First-principles data

## Y$_{2}$CoRh (P4/mmm, #123)
r2SCAN results
reflectance (450 nm): 48 %
reflectance (550 nm): 51 %
reflectance (633 nm): 57 %
reflectance (650 nm): 57 %

## HfRhAl$_{5}$ (P4/mmm, #123)
r2SCAN results
reflectance (450 nm): 49 %
reflectance (550 nm): 52 %
reflectance (633 nm): 52 %
reflectance (650 nm): 52 %

## Y$_{2}$Ni$_{5}$Zn$_{5}$ (Pmmm, #47)
r2SCAN results
reflectance (450 nm): 47 %
reflectance (550 nm): 52 %
reflectance (633 nm): 59 %
reflectance (650 nm): 61 %

## LaPtCuSn$_{2}$ (I-4m2, #119)
r2SCAN results
reflectance (450 nm): 42 %
reflectance (550 nm): 46 %
reflectance (633 nm): 48 %
reflectance (650 nm): 48 %

## Ba$_{3}$(CN$_{2}$)$_{2}$ (Immm, #71)
r2SCAN results
reflectance (450 nm): 21 %
reflectance (550 nm): 31 %
reflectance (633 nm): 37 %
reflectance (650 nm): 38 %

## Y$_{4}$Ni$_{3}$Ir (Pmm2, #25)
r2SCAN results
reflectance (450 nm): 56 %
reflectance (550 nm): 57 %
reflectance (633 nm): 60 %
reflectance (650 nm): 60 %

## ScAu2Ga (P63/mmc)
r2SCAN results
reflectance (450 nm): 50 %
reflectance (550 nm): 43 %
reflectance (633 nm): 45 %
reflectance (650 nm): 46 %

## NbRh2Al3 (P4/mmm)
r2SCAN results
reflectance (450 nm): 49 %
reflectance (550 nm): 52 %
reflectance (633 nm): 54 %
reflectance (650 nm): 55 %

## Pd9Cu2In (P4/mmm)
r2SCAN results
reflectance (450 nm): 60 %
reflectance (550 nm): 65 %
reflectance (633 nm): 68 %
reflectance (650 nm): 69 %

## Ga5Bi (Cmmm)
r2SCAN results
reflectance (450 nm): 82 %
reflectance (550 nm): 82 %
reflectance (633 nm): 86 %
reflectance (650 nm): 86 %

## Ba$_{5}$Si$_{3}$F (I4/mcm, #140)
r2SCAN results
reflectance (450 nm): 37 %
reflectance (550 nm): 44 %
reflectance (633 nm): 46 %
reflectance (650 nm): 47 %

## TiNb2Ge2 (P4/mbm)
r2SCAN results
reflectance (450 nm): 48 %
reflectance (550 nm): 49 %
reflectance (633 nm): 54 %
reflectance (650 nm): 55 %

## Heusler LiNi$_{2}$Ge (Fm-3m, #225)
r2SCAN results
reflectance (450 nm): 40 %
reflectance (550 nm): 49 %
reflectance (633 nm): 52 %
reflectance (650 nm): 53 %

## BaZn$_{3}$As$_{3}$ (Pm-3n, #223)
r2SCAN results
reflectance (450 nm): 39 %
reflectance (550 nm): 29 %
reflectance (633 nm): 25 %
reflectance (650 nm): 24 %

## Y$_{2}$CoPdGe$_{4}$ (Amm2, #38)
r2SCAN results
reflectance (450 nm): 47 %
reflectance (550 nm): 45 %
reflectance (633 nm): 45 %
reflectance (650 nm): 46 %

## LaMg$_{4}$Rh (Pmma, #51)
r2SCAN results
reflectance (450 nm): 54 %
reflectance (550 nm): 58 %
reflectance (633 nm): 64 %
reflectance (650 nm): 65 %

## Sc3TiPt4 (I4/mmm)
r2SCAN results
reflectance (450 nm): 20 %
reflectance (550 nm): 55 %
reflectance (633 nm): 68 %
reflectance (650 nm): 67 %

## SrFe2Rh3 (P6/mmm)
r2SCAN results
reflectance (450 nm): 62 %
reflectance (550 nm): 64 %
reflectance (633 nm): 62 %
reflectance (650 nm): 62 %

## Ca2Cu4AuGe3 (P-4m2)
r2SCAN results
reflectance (450 nm): 49 %
reflectance (550 nm): 60 %
reflectance (633 nm): 68 %
reflectance (650 nm): 69 %

## ZrPdCuAl (F-43m, #216)
r2SCAN results
reflectance (450 nm): 39 %
reflectance (550 nm): 40 %
reflectance (633 nm): 48 %
reflectance (650 nm): 51 %

## Mg$_{2}$RhSn$_{2}$ (C2/m, #12)
r2SCAN results
reflectance (450 nm): 53 %
reflectance (550 nm): 54 %
reflectance (633 nm): 53 %
reflectance (650 nm): 54 %

## AuZn$_{5}$Ga$_{2}$ (Cm, #8)
r2SCAN results
reflectance (450 nm): 73 %
reflectance (550 nm): 71 %
reflectance (633 nm): 69 %
reflectance (650 nm): 70 %

## Ni$_{6}$B$_{2}$P (Immm, #71)
r2SCAN results
reflectance (450 nm): 51 %
reflectance (550 nm): 54 %
reflectance (633 nm): 54 %
reflectance (650 nm): 55 %

## ScWSi (Pnma, #62)
r2SCAN results
reflectance (450 nm): 48 %
reflectance (550 nm): 51 %
reflectance (633 nm): 49 %
reflectance (650 nm): 49 %

## AgIn$_{4}$Sn$_{4}$ (I-42m, #121)
r2SCAN results
reflectance (450 nm): 84 %
reflectance (550 nm): 84 %
reflectance (633 nm): 84 %
reflectance (650 nm): 84 %

## brownmillerite Ca$_{2}$MnAlO$_{5}$
r2SCAN+U results
reflectance (450 nm): 7 %
reflectance (550 nm): 13 %
reflectance (633 nm): 12 %
reflectance (650 nm): 12 %

## Ba$_{2}$Ni$_{9}$B$_{6}$ (R-3c, #167)
r2SCAN results
reflectance (450 nm): 45 %
reflectance (550 nm): 48 %
reflectance (633 nm): 51 %
reflectance (650 nm): 52 %

## Sr3Ga4Ge2 (C2/m)
r2SCAN results
reflectance (450 nm): 44 %
reflectance (550 nm): 46 %
reflectance (633 nm): 42 %
reflectance (650 nm): 40 %

## MgNiRuGe (F-43m, #216)
r2SCAN results
reflectance (450 nm): 46 %
reflectance (550 nm): 47 %
reflectance (633 nm): 53 %
reflectance (650 nm): 51 %

## Sc2Ni2Sn (Cmmm)
r2SCAN results
reflectance (450 nm): 52 %
reflectance (550 nm): 47 %
reflectance (633 nm): 52 %
reflectance (650 nm): 53 %

## Ca$_{6}$IrPt (P-31c, #163)
r2SCAN results
reflectance (450 nm): 44 %
reflectance (550 nm): 55 %
reflectance (633 nm): 58 %
reflectance (650 nm): 59 %

## YPd$_{7}$Sn$_{2}$ (I4/mmm, #139)
r2SCAN results
reflectance (450 nm): 53 %
reflectance (550 nm): 57 %
reflectance (633 nm): 58 %
reflectance (650 nm): 57 %